| crystal | symmetry | method | ΔHf [eV atom⁻¹] | experimental value |
|---|---|---|---|---|
| Co3InGe2 | P6/mmm | r2SCAN | -0.06 | - |
| Zr2AlSi | Pmmn | r2SCAN | -0.78 | - |
| Y5Ir19Si12 | P-62m | r2SCAN | -1.04 | - |
| tetragonal Sr4MgIn | No. 123 | r2SCAN | -0.21 | - |
| monoclinic Y2IrGe2 | No. 12 | r2SCAN | -1.02 | - |
| CdSb2F8 | C2/m | r2SCAN+rVV10 | -2.49 | - |
| tetragonal Ni2RuZnN | No. 123 | r2SCAN | -0.08 | - |
| Sc6TiS8 | Fm-3m | r2SCAN | -2.10 | - |
| hexagonal Ti2TaB6 | No. 191 | r2SCAN | -1.01 | - |
| monoclinic B2O3 | No. 12 | r2SCAN+rVV10 | -2.46 | B2O3 (phase not stated): formation enthalpy -1273.5 kJ/mol (298.15 K) |
| hexagonal Sc6RuTe2 | No. 189 | r2SCAN | -0.79 | - |
| hexagonal Ni7Ge4 | No. 187 | r2SCAN | -0.22 | - |